1. Y₆Sb₃PSe₂ (C2/m, no. 12): r2SCAN+rVV10 worst-axis resistivity scaling figure of merit ρ0 × λ 27.2 ×10⁻¹⁶ Ω m²
2. MnCoSi (P6̄2m, no. 189): r2SCAN worst-axis resistivity scaling figure of merit ρ0 × λ 27.3 ×10⁻¹⁶ Ω m², degree of transport spin polarisation 51 %